Calculated properties

1. Na2PtIr2S6 (C2/m, #12): r2SCAN zz component of the Ir electric-field-gradient tensor in its principal axis system 11.0 ×10²¹ V/m², electric field gradient asymmetry η at the iridium nucleus 0.20